First-principles data

germanium-I, H interstitial by r²SCAN with HSE06 band edges (remark: this method missed its lab check) -> maximum stable charge state, q_max 1 e, lowest stable charge state -1 e
corundum-type gallium oxide, Hf replacing Ga by HSE06 hybrid DFT (remark: a further charge may be stable; this method missed its lab check) -> maximum stable charge state, q_max 1 e, lowest stable charge state 0.00 e
2H-tungsten disulfide, Cl interstitial by DD-RSH-CAM (remark: a lower state may be missing; this method missed its lab check) -> maximum stable charge state, q_max 1 e, lowest stable charge state -1 e
B-tantalum pentoxide, Si replacing Ta by DD-RSH-CAM (remark: this method missed its lab check) -> maximum stable charge state, q_max 3 e, lowest stable charge state -1 e